Calculated properties

Within r2SCAN+rVV10, O<sub>6</sub>RuSr<sub>2</sub>Zr in P4/mmm, no. 123 (remark: not the ground state) is found to have a spin polarisation in the vicinity of the Fermi level of -89.36 %.
Within LDA, lithium cuprate in Imm2, no. 44 is found to have a spin polarisation in the vicinity of the Fermi level of -45.74 % and a configurational energy (Immm ordering taken as zero) of 160.9 meV per atom.
Within GGA-PBEsol, FeMn<sub>2</sub>Ni<sub>3</sub> in Pmmm, no. 47 (under +6.75% shear between [010] and [100]) is found to have a spin polarisation in the vicinity of the Fermi level of -21.87 %, a maximum atom-resolved spin moment of 3.266 μB, an E<sub>strain</sub> of 19.36 meV per atom and a tangential stress of 8.000 GPa.
NiPd in Pm-3m (at 1.5 GPa) was studied in GGA-PBEsol (remark: doubtful), where its spin polarisation in the vicinity of the Fermi level equals -47.70 %.